Formula; Space group; System; Method; Remark; Result
amorphous InGaZnO4 (cooled at 270 K/ps); -; O atom (bonded to 1 In, 1 Ga and 1 Zn at 1.80 to 2.11 Å), defect-free, quenched sample 7; r²SCAN with semicore states; "such values missed their lab check; a learned potential made the glass"; quadrupole coupling C_Q of ¹⁷O 3.76 MHz
exit-channel complex of the gas-phase SnCl2 + AlH3 → SnHCl + AlH2Cl ligand exchange; -; singlet spin state; PW6B95-D3(BJ)//ωB97X-D3(BJ); not checked against measurements; enthalpy at 298 K relative to the separated reactants -160.3 kJ/mol
gas-phase ion-pair dissociation e⁻ + SnCl4 → SnCl3⁺ + Cl⁻ + e⁻; -; -; r²SCAN-D4//ωB97X-D3(BJ); not checked against measurements; thermochemical threshold energy at 0 K 8.67 eV
AlMo3; Pm-3n, #223; Al vacancy; r²SCAN + dilute-defect thermodynamics; this method missed its lab check on diffusion in compounds; "effective (Arrhenius) formation energy at 300 °C (stoichiometric crystal) 3.08 eV; effective (Arrhenius) formation energy at 300 °C (0.2 at.% excess Al) 4.11 eV; effective (Arrhenius) formation energy at 300 °C (0.2 at.% excess Mo) 2.06 eV"
bare Co(0001) surface; -; "reaction AcOH → OAc* + H* (by O-H scission; AcOH = acetic acid), lateral cell area: 0.84 nm²"; rev-vdW-DF2//r²SCAN+rVV10; r2SCAN+rVV10 missed its lab check on barriers; "activation barrier (from the adsorbed state) 0.47 eV; transition-state energy (relative to the separated reactants) -0.25 eV"
gas-phase dissociation GaHMe2 → GaMe2 + H; -; -; r²SCAN-D4//ωB97X-D3(BJ); not checked against measurements; bond dissociation energy at 0 K 3.31 eV
substrate-free Hf0.5Zr0.5O2 film 6 cation layers thick, cut parallel to the (001) plane of the monoclinic P21/c crystal; -; Hf and Zr occupying alternate planes, +1.5% equibiaxial strain, adsorbate-free; r²SCAN+rVV10; not checked against measurements; "effective coordination number in cation layer 1 (counted from the face with the higher vacuum level) 4.9; effective coordination number in cation layer 2 (counted from the face with the higher vacuum level) 6.3; effective coordination number in cation layer 3 (counted from the face with the higher vacuum level) 6.6; effective coordination number in cation layer 4 (counted from the face with the higher vacuum level) 6.6; effective coordination number in cation layer 5 (counted from the face with the higher vacuum level) 6.3; effective coordination number in cation layer 6 (counted from the face with the higher vacuum level) 4.9"
HfF4(100) with one added HfF4 unit; -; ligand transfer F* + AlCl(CH3)2 → CH3* + AlFCl(CH3), which hands CH3 to the added Hf atom (originally bonded to 6 F), 1.52 nm² cell; HSE06-D3(BJ)//r²SCAN+rVV10; not checked against measurements; "adsorption energy before reaction (negative if bound) -1.80 eV; reaction energy (from the separated reactants to the separated products) 0.34 eV; reaction energy (from the separated reactants to the adsorbed products, before desorption) -1.15 eV; desorption energy of the gaseous product 1.49 eV"
TiO2 (anatase, 12 f.u.) with 1 of the Ti sites occupied by Zn and 1 of the O sites vacant; -; lowest-energy config. found, stress = 0, SG Cm; DD-PBE0 on r²SCAN+rVV10 geometries; not checked against measurements; theoretical band gap 4.0 eV
Mo(CH3NCH2)(N(CH3)2) adsorbed on the Mo(321) surface; -; -; RPBE//rev-vdW-DF2; the same calculation in rev-vdW-DF2 missed its lab check; formation energy (against Mo(s), CH4(g), NH3(g) and H2(g)) 3.62 eV
low-cristobalite SiO2 (101) facet terminated by single silanols at 4.9/nm²; -; "C atom (in C4H11O2Si; bonded to 2 H and 2 C) of the adsorbed product of the step O-Si(nPr)(OMe)2* + H2O → O-Si(nPr)(OH)(OMe)* + MeOH (earlier: Si(nPr)(OMe)3 binds at O-H and loses OMe as MeOH), surface coverage 0.61 nm⁻²"; r²SCAN+rVV10; the product may have lower forms; "bond length C-H 1.09 Å; shortest bond length C-C 1.52 Å; longest bond length C-C 1.54 Å; height above the adsorbate-free surface's top heavy atom 1.8 Å"
cubic Y2O3; Ia-3; vacancy of O, charge +1, spin 1/2, about C1 symmetry, nucleus: Y with 5 O at 2.18 to 2.30 Å, 4.25 Å from the atom with the most spin; r²SCAN on HSE06 geometries; -; net spin on the atom (in its Voronoi cell) 0.200 electrons
the aqueous cleavage of the Si-N bond of Si(NH2)(OH)2-N(SiH3)2 (a cluster model of silicon nitride) by water (helped by H3PO4); -; 3 further explicit waters, etchant at 1 mol/L, associative path; ωB97M-V/SMD//B3LYP-D4; "this method missed its lab check; ωB97M-V's Si-N barriers are far below those from measured etch rates"; "gas-phase electronic part of the Gibbs energy barrier at 25 °C 102.6 kJ/mol; continuum solvation part of the Gibbs energy barrier at 25 °C -76.4 kJ/mol; zero-point part of the Gibbs energy barrier at 25 °C 0.0 kJ/mol; thermal enthalpy part of the Gibbs energy barrier at 25 °C 0.4 kJ/mol; entropic (-TΔS) part of the Gibbs energy barrier at 25 °C 0.3 kJ/mol"
wurtzite AlN containing 16.7 at.% lanthanum relative to total cations; -; (0001) thin film under 0% biaxial strain, one quasirandom Al40La8N48 supercell; HSE06 on r²SCAN+rVV10 geometries; this method missed its lab check; theoretical band gap (counting any defect levels) 3.6 eV
polar orthorhombic (Pca21) Hf0.5Zr0.5O2 with Y on 12.5% of the cation sites and Nb on 12.5% of the cation sites; -; stress-free, one quasi-random Hf12Zr12Y4Nb4O64 cell, uniform polarization reversal with oxygen crossing the cation planes, through Pbcm; GGA-PBEsol; "the same calculation in r2SCAN+rVV10 missed its lab check; real films switch at far lower fields"; "intrinsic coercive field from the path's steepest slope (forward) 15.3 MV/cm; intrinsic coercive field from the path's steepest slope (backward) 15.9 MV/cm"
c-elemental silicon; -; substitutional Sn adjacent to interstitial C, charge +1, spin 1/2, about Cs symmetry, nucleus: Si with 1 C at 1.78 Å and 3 Si at 2.31 to 2.65 Å, 1.78 Å from the atom with the most spin; r²SCAN on HSE06 geometries; sensitive to the k-mesh; net spin on the atom (in its Voronoi cell) 0.005 electrons